We ran ωB97M-V/SMD//B3LYP-D4 on the aqueous cleavage of the Si-Si bond of SiH2-SiH2 in the ring SiH2(SiH2)3 (a cluster model of amorphous silicon) by F⁻ (3 further explicit waters, etchant at 1 mol/L, associative path) (remark: this method missed its lab check) and found that its gas-phase electronic contribution to ΔG‡ at 25 °C is -83.7 kJ/mol, its contribution of implicit solvation to the free energy of activation at 25 °C is 67.9 kJ/mol, its zero-point correction to the Gibbs free energy barrier at 25 °C is 9.9 kJ/mol, its thermal enthalpy term ΔH‡_therm of the Gibbs energy of activation at 25 °C is -2.0 kJ/mol and its −TΔS‡ at 25 °C is 57.6 kJ/mol.
We ran ωB97M-V//ωB97X-D3(BJ) on the gas-phase ion-pair formation e⁻ + InMe(OH)2 → In(OH)2⁻ + CH3⁺ + e⁻ (remark: not checked against measurements) and found that its thermochemical threshold E_th(0 K) is 10.03 eV.